C12H16K2MgN12O16 (C2/m)
functional: r²SCAN+rVV10
E_form: -0.94 eV atom⁻¹

tetragonal GaIn2Pd9 (P4/mmm, no. 123)
functional: r2SCAN meta-GGA
E_form: -0.46 eV atom⁻¹